Simulation summary

Crystal  Space group  Case  Method  Remark  Highest-frequency Γ mode without LO–TO splitting [cm⁻¹]  experiment
L12 Fe3Ge  -  -  PW91  without LO-TO splitting  273  -
Zn2AsBr  R3m  -  PBE+D3  without LO-TO splitting  265  -
CrNbN2  P4/mmm  -  MACE-MPA-0 (machine-learned potential)  without LO-TO splitting  445  -
NiSiAs  F-43m  -  PBEsol  without LO-TO splitting  233  -
CdLiC12  P6/mmm  -  PBE  without LO-TO splitting  1388  -
Al2PSb  R3m  -  PET-OMAD-S (machine-learned potential)  without LO-TO splitting  410  -
Pd3Co3Fe2  R-3m  -  SevenNet-0 (machine-learned potential)  without LO-TO splitting  228  -
1T-NiTe2  P-3m1  (10-10) plane strained biaxially by +1.5%, remaining dimensions unchanged  LDA  without LO-TO splitting  221  -
InSc3N4  Cmmm  -  r2SCAN+SOC  without LO-TO splitting  632  -
HfSTe  -  two-dimensional crystal, ε_biax = +2.25% in plane  PBE  without LO-TO splitting  284  -
WSe3  P4/mbm  -  LDA  without LO-TO splitting  337  -
HgAsSe2  R-3m  -  PET-OMat-S (machine-learned potential)  without LO-TO splitting  180  -
AlPtMo6  Pm-3  -  SevenNet-0 (machine-learned potential)  without LO-TO splitting  256  -
SnO2  P3221  -  LDA  without LO-TO splitting  740  SnO2 (rutile, P42/mnm): highest zone-centre phonon 782 cm⁻¹ (single crystal, B2g, Raman active)
PbNi4BaSi2  P-6m2  -  SevenNet-0 (machine-learned potential)  without LO-TO splitting  333  -
CaCdMg2O4  Cm  -  PBEsol  without LO-TO splitting  548  -
RuFeTe4  P2/m  -  MACE-MPA-0 (machine-learned potential)  without LO-TO splitting  241  -
In2PAs  P-4m2  -  rSCAN  without LO-TO splitting  294  -
InGa3N4  P3m1  -  PET-MAD-S 1.6 (machine-learned potential)  without LO-TO splitting  717  -
Y2GeHfO7  Cm  -  PBE  without LO-TO splitting  863  -
CaCd2Sb2  P-3m1  -  r2SCAN  without LO-TO splitting  167  -
Al2CuNi  P4mm  -  PET-OMat-S (machine-learned potential)  without LO-TO splitting  354  -
WHfO5  Pmma  at 2.5 GPa  PET-MAD-S 1.6 (machine-learned potential)  without LO-TO splitting  993  -
CuFeRe2  Pmm2  -  MACE-MPA-0 (machine-learned potential)  without LO-TO splitting  213  -